First-principles data

[hybrid DFT (HSE06)] monoclinic hafnium oxide, technetium-for-hafnium substitution, overall spin moment 2 μB when the defect charge is +1, 3 μB when it is 0 (remark: from an extrapolated curve; such barriers missed their lab check, and real ones can be far lower): classical capture barrier from the configuration-coordinate curves (electron capture at charge +1) = 1.19 eV
[hybrid DFT (HSE06)] InGaZnO₄ (IGZO) in P2/m, manganese-for-gallium substitution, ordered cations, spin moment of 4 μB in the 0 charge state and 5 μB in the -1 charge state (remark: from an extrapolated curve; such values missed their lab check): relaxation energy (charge -1, from the geometry of charge 0) = 1.41 eV, Huang Rhys factor (charge -1, from the geometry of charge 0) = 37
[DFT (r2SCAN)] amorphous phase of In-Ga-Zn-O with 3:2:1 cation stoichiometry, O vacancy (charge +2) (remark: not checked against measurements; a learned potential made the glass; without the cell's charged background, about 0.2 eV higher per unit of positive charge; with the core hole its sign may differ; some sites include a lasting rearrangement of the glass): initial-state O 1s binding-energy shift (averaged over the O within 4 Å of the defect, relative to the same atoms without it, mean over 8 sites) = 0.08 eV, initial-state O 1s binding-energy shift (averaged over the O within 4 Å of the defect, relative to the same atoms without it, lowest of 8 sites) = -0.06 eV, initial-state O 1s binding-energy shift (averaged over the O within 4 Å of the defect, relative to the same atoms without it, highest of 8 sites) = 0.27 eV
[r²SCAN+rVV10] free-standing Hf₀.₅Zr₀.₅O₂ slab (parent phase: polar orthorhombic Pca21, orientation: (001), cation layers: 6), polar axis c, Hf and Zr in alternate planes, at +3% biaxial strain, bare, faces named by its polarization as cut (remark: not checked against measurements; the film left that phase as it relaxed, and what it became depends on the search): excess stress per face along the cell's 5.19 Å edge (positive if tensile) = -7.57 N/m, excess stress per face perpendicular to the cell's 5.19 Å edge (positive if tensile) = -3.47 N/m, magnitude of the shear excess stress per face along the cell's 5.19 Å edge = 0.06 N/m
[RPBE] Ru (ruthenium) in P6₃/mmc, impurity-diffusion jump of one indium atom into a neighboring ruthenium vacancy, migration path of 2.7 Å, initial-to-final site vector (1, 1, 0) in crystal coordinates (remark: not checked against measurements): energy barrier = 0.86 eV
[CCSD(T)//PBE0-D3(BJ)] gas-phase reaction GaCl2(NCO) → GaCl2 + NCO (remark: not checked against measurements): bond dissociation enthalpy at 298 K = 407.6 kJ/mol
[hybrid DFT (HSE06)] polar orthorhombic (Pca21) HfO2 with Zr on 50% of the cation sites, with the dopants filling adjacent cation planes in turn, normal to the polar phase's b axis, stress-free, Hf16Zr16O64 cell (remark: not checked against measurements): mean optical permittivity = 4.56
[DFT (PBEsol)] Y-doped wurtzite GaN with Y on 33.3% of cation sites, film orientation (0001), +3% biaxial strain, Ga₃₂Y₁₆N₄₈ simulation cell, one quasi-random structure (remark: not checked against measurements): electromechanical coupling kt² = 15.6 %
[rev-vdW-DF2 on r²SCAN+rVV10 geometries] a-Al₂SiO₅, one H2 molecule, lowest-energy solute site in one amorphous cell, centred 2.68 Å from the nearest atom of the solute-free host, minimum solute–host separation r(H–O) = 2.50 Å (remark: not checked against measurements; a learned potential made the glass): solution energy (from the free gas, negative if bound) = -0.10 eV
[RPBE] Ti impurity at the Σ9 (114)[11̄0] symmetric tilt grain boundary in body-centered cubic Mo, 1 solute atom per 0.84 nm² (remark: the same calculation in r2SCAN missed its lab check): segregation energy from a substitutional site in bulk Mo (negative if bound) (most stable site) = -0.26 eV
[r²SCAN+rVV10] (101)-oriented α-cristobalite SiO₂ with 4.9 single surface silanol groups per square nanometer, etch step (*O)2ZrF2 + HF(g) + H2O(g) → (*O)ZrF3···*OH + H2O(g) (HF adding across the Zr-O back bond, with H2O as the proton's relay; once the site has reacted with 1 HF; Zr in place of the reacting Si atom; the site also has a dative bond to *OH), supercell cross-section 1.63 nm² (remark: a lower adsorbed state, with the proton already passed, may exist): zero-point correction to the activation barrier (from the adsorbed state) = 0.00 eV, zero-point correction to the co-adsorption energy of both molecules before reaction = 0.16 eV
[PBE0-D3(BJ)//ωB97X-D3(BJ)] gas-phase dissociative ionization e⁻ + IrCp(CO)(PMe3) → IrCp(PMe3)⁺ + CO + 2 e⁻ (remark: not checked against measurements): thermochemical threshold energy at 0 K = 9.03 eV
[rev-vdW-DF2] elementary step CHCHCHC* + * → CHCHC* + CH* on Ir(111) (remark: this method missed its lab check): activation barrier from the adsorbed reactant = 0.89 eV
[r²SCAN+rVV10] polar o-HfO₂ with 6.25% of the cations replaced by La and 1.56% of the O sites left vacant as compensation, fully relaxed Hf₃₀La₂O₆₃ supercell, one special quasi-random structure: mean Bader charge of La = 2.14 e, mean Bader charge of Hf = 2.72 e, mean Bader charge of O = -1.37 e
[LAK] Hg (mercury) in R3̄m, geometry optimized at the r²SCAN level (remark: the lattice has imaginary phonons at 295 K in one or more functionals): mean Fermi velocity = 13.7 ×10⁵ m/s
[B2GP-PLYP-D3(BJ)//ωB97X-D3(BJ)] dissociation of gaseous NbO(NH₂)₂ into NbO(NH₂) and NH₂ (remark: not checked against measurements): bond dissociation energy at 0 K = 4.56 eV